{"formula": "low-density amorphous InGaZnO4 (5.53 g/cm³)", "case": "O atom (neighbours Ga at 1.86 Å (which has 4 O), Zn at 1.91 Å (4 O), In at 2.10 Å (5 O)), defect-free quenched configuration #8, spectral broadening 1 eV, measured ZnO peak used as the energy calibration standard", "xc": "r2SCAN with a full core hole", "remark": "such values missed their lab check; a learned potential made the glass", "E_onset (O K-edge, σ = 0.25 Mb) [eV]": 532.15, "E_centroid (O K-edge XAS, 528–548 eV) [eV]": 538.51, "X-ray absorption peak energy Ep (O K edge, 1st of 3 peaks) [eV]": 534.4, "energy position of oxygen K-edge XANES peak 2 of 3 [eV]": 536.8, "O K-edge absorption peak energy (3rd of 3 peaks) [eV]": 543.2}